Computed values

| compound | space group | system | method | remark | result |
|---|---|---|---|---|---|
| dissociative electron ionisation of an isolated SiHClI2 molecule giving neutral SiHI2, Cl⁺ and 2 outgoing electrons | - | - | B2GP-PLYP-D3(BJ)//ωB97X-D3(BJ) | not checked against measurements | thermodynamic threshold (T = 0 K) 17.27 eV |
| gas-phase dissociative electron attachment e⁻ + IrCp(C4H6) → Ir(C4H6)⁻ + Cp | - | ligand: butadiene | ωB97M-V//ωB97X-D3(BJ) | not checked against measurements | thermodynamic threshold (T = 0 K) 4.48 eV |
| MgO | Fm-3m | Ce on Mg's site, charge +2, no free-carrier scattering, 1e20 defects/cm³, 300 K, relaxation-time approximation | r2SCAN + T-matrix and Boltzmann transport | this method missed its lab check on dopants that give free carriers; the defect's scattering is probably a little low | phonon frequency at 50% thermal conductivity accumulation 6.3 THz; phonon mean free path at 50% cumulative thermal conductivity 20 nm |
| (101) face of alpha-cristobalite SiO2 carrying 4.9 hydroxyls per square nanometre as single silanols | - | Si atom (in C7H9O2Si; bonded to 2 O and C, and to O of the surface) of the adsorbed product of the step O-SiPh(OMe)2* + H2O → O-SiPh(OH)(OMe)* + MeOH (earlier: SiPh(OMe)3 binds at O-H and loses OMe as MeOH), surface coverage 0.61 nm⁻² | r2SCAN ΔSCF on r2SCAN+rVV10 geometries | its lab check passed, but had no case like this; the product may have lower forms | Si 2p3/2 BE (vs. E_vac of the adsorbate-free surface, one-point calibration to experiment) 107.70 eV; Si 2p3/2 CLS relative to the substrate component -0.94 eV; initial-state part of BE(Si 2p3/2) − BE(substrate Si 2p3/2) -0.74 eV; relaxation contribution to the Si 2p3/2 chemical shift with respect to the substrate peak -0.20 eV |
| Ca-substituted perovskite SrTiO3 (4 Ca on Sr sites per 8 formula units) | - | (001)-oriented film, -1% biaxial epitaxial strain, one SQS supercell, Pm symmetry, apc ≤ bpc | LDA | not checked against measurements; the perovskite cell's tilts and polarity may come from its cation order; for one orientation of the dopants; omits the quantum motion that keeps real SrTiO3 non-polar; includes local shifts around the defects | average Ti polar off-centering along a 0.000 Å; average polar shift of Ti in the b direction 0.010 Å; average c-axis polar displacement of titanium atoms 0.088 Å |
| a-In2O3 | - | O atom (bonded to 4 In; 3.92 Å from the defect) at interstitial H (charge +1; as a hydroxyl; nearest metals In at 2.5 Å, In at 2.6 Å, In at 2.9 Å, In at 3.1 Å and In at 3.3 Å) | LAK on r2SCAN geometries | such values missed their lab check; a learned potential made the glass; the structure isn't a minimum in HSE06 | oxygen-17 quadrupolar coupling C_Q 1.99 MHz |
| AlN(10-10), with one OH on each top Al and one H on each top N, after replacing 4.3 OH per nm² by Cl | - | removal of one surface atom as AlCl3(g), cell area 0.93 nm² | rev-vdW-DF2//r2SCAN+rVV10 | not checked against measurements; an upper bound; the starting surface has a lower form | removal energy of the most easily removed site found, with surface species providing any ligands 6.31 eV |
| TiO2 in the rutile structure | - | (101) film at +1% biaxial strain, space group P1, the ideal rutile cell's axes, single domain at 0 K and fixed strain | GGA-PBEsol | the same calculation in r2SCAN+rVV10 missed its lab check; its symmetry isn't settled; undoped rutile TiO2 comes out much too soft | minimum principal static relative permittivity 185; principal static dielectric constant ε2 (ε1 ≤ ε2 ≤ ε3) 207; largest principal static dielectric constant 690 |
| clean GaN(10-10) with adsorbed Cl2 | - | coverage 1.01 per nm², reacted: split into Cl (on N) and Cl (on Ga), 1 Cl-Cl bond opened | r2SCAN+rVV10 | not checked against measurements; other products may be lower | energy change on reactive adsorption of the gas-phase molecule (negative if exothermic) -3.25 eV |
| a-In–Ga–Zn–O with cation ratio In:Ga:Zn = 3:1:2 | - | O atom (bonded to 3 In and 1 Ga; 3.97 Å from the defect) at an O vacancy (charge 0; the missing O was bonded to 3 In and 1 Zn; nearest metals Zn at 1.6 Å, In at 1.9 Å, In at 2.5 Å, In at 2.9 Å and In at 3.1 Å) | HSE06 on r2SCAN geometries | such values missed their lab check; a learned potential made the glass; it may ionize in a larger cell | oxygen-17 quadrupolar coupling C_Q 2.54 MHz |
| homogeneous gas reaction SiH3CH3 + SiH2 → CH3SiH2SiH3 (bond insertion) | - | - | transition-state theory with Eckart tunneling on r2SCAN-D4//ωB97X-D3(BJ) | the same calculation in ωB97M-V missed its lab check on rates; in ωB97M-V at 300 °C it's limited by collisions, so only an upper bound; overstated, as the saddle lies below the reactants; may be far slower at low pressure | log10 k_HPL at 100 °C (k in cm³/molecule/s) -9.3; log10 k_HPL at 200 °C (k in cm³/molecule/s) -9.2; log10 k_HPL at 300 °C (k in cm³/molecule/s) -9.2; log10 k_HPL at 400 °C (k in cm³/molecule/s) -9.2 |
| formation of SiCl3* and SiCl2* from SiCl2SiCl3* on (10-11)-oriented hexagonal MoSi2 with a terminating Si layer | - | - | r2SCAN+rVV10//rev-vdW-DF2 | not checked against measurements | energy of reaction with all species adsorbed separately -0.83 eV |
| organosilicate glass (SiCOH) with 25% of the bridging O atoms replaced by CH2 (Si32C16O48H32 supercell) | - | one triplet O2 molecule | r2SCAN on r2SCAN+rVV10 geometries | not checked against measurements; the glass is a bond-switching model; the search can miss sites where the gas takes an electron or reacts | solution energy at the most stable site (relative to the free gas, negative if bound, median of 5 cells) -0.09 eV |
| a-In–Ga–Zn–O with cation ratio In:Ga:Zn = 2:1:2 | - | Zn atom (neighbours O at 1.84, 1.87 and 2.16 Å; nearest metal Zn at 2.81 Å; 2.08 Å from the defect) at an O vacancy (charge +1; the missing O was bonded to 1 In and 3 Zn; nearest metals Zn at 1.5 Å, Zn at 2.1 Å, In at 2.5 Å, Zn at 3.5 Å and Ga at 3.6 Å) | HSE06 on r2SCAN geometries | not checked against measurements; a learned potential made the glass; it may ionize in a larger cell; the isotropic part lacks core polarization; this form is never the stable one in HSE06 | isotropic ⁶⁷Zn hyperfine coupling constant 74.5 MHz; smallest-magnitude principal value of the ⁶⁷Zn hyperfine tensor 65.9 MHz; intermediate-magnitude ⁶⁷Zn A-tensor principal component 70.9 MHz; zinc-67 principal hyperfine parameter A of largest magnitude 86.8 MHz |
| pre-reaction complex of the gas-phase ligand exchange WF6 + AlI3 → WF5I + AlFI2 | - | singlet state | ωB97M-V//ωB97X-D3(BJ) | not checked against measurements | enthalpy at 298 K with respect to the infinitely separated reactants -28.6 kJ/mol |
| isolated system of one neutral fluorine atom and one neutral tantalum atom | - | best candidate found for the electronic ground state | scalar-relativistic r2SCAN | - | highest occupied molecular orbital energy at a separation of 0.5 Å -5.33 eV; highest occupied molecular orbital energy at a separation of 0.6 Å -3.65 eV; highest occupied molecular orbital energy at a separation of 0.7 Å -2.32 eV; highest occupied molecular orbital energy at a separation of 0.8 Å -3.39 eV; highest occupied molecular orbital energy at a separation of 0.9 Å -3.87 eV; highest occupied molecular orbital energy at a separation of 1 Å -4.16 eV |